Compound, Symmetry, System, Functional, Remark, Result
HFeO2, P1, "Co substituting for Fe (site 2 of 2), 1 in 16", LDA+U, -, total spin magnetic moment of the cell 1 Bohr magnetons; maximum local spin moment 4.080 Bohr magnetons
palmierite-type O8Sr3V2, -, "substitutional sodium impurity at the strontium site (10-fold site), 1 in 6", MS0, -, total spin magnetic moment of the cell 1 Bohr magnetons; maximum local spin moment 0.186 Bohr magnetons
KTaO3, Pm-3m, "W substituting for K, 1 in 8", DFT (LDA), "doubtful: the moment doesn't fit the electron count, so bands are partly filled on this k-mesh", total spin magnetic moment of the cell 3.754 Bohr magnetons; maximum local spin moment 2.924 Bohr magnetons
Mo2Se4Te2W, -, "substitutional bismuth impurity at the selenium site (site 2 of 4) in a sheet, 1 in 12", optB86b-vdW, -, total spin magnetic moment of the cell 0.955 Bohr magnetons; maximum local spin moment 0.247 Bohr magnetons
LaMg2N4Nb, Pmn21, "substitutional barium impurity at the lanthanum site, 1 in 4", PBEsol+U, -, total spin magnetic moment of the cell 0.932 Bohr magnetons; maximum local spin moment 0.139 Bohr magnetons
BF5Li2, Fddd, "substitutional germanium impurity at the boron site, 1 in 4", SOGGA, -, total spin magnetic moment of the cell 1 Bohr magnetons; maximum local spin moment 0.369 Bohr magnetons
Au2CoSc3, P4/mmm, "substitutional zirconium impurity at the scandium site (13-fold site), 1 in 12", DFT-HSE06, doubtful, total spin magnetic moment of the cell 2.899 Bohr magnetons
HfO4Zr, I41md, "substitutional antimony impurity at the hafnium site, 1 in 4", r2SCAN+rVV10, -, total spin magnetic moment of the cell 1 Bohr magnetons; maximum local spin moment 0.198 Bohr magnetons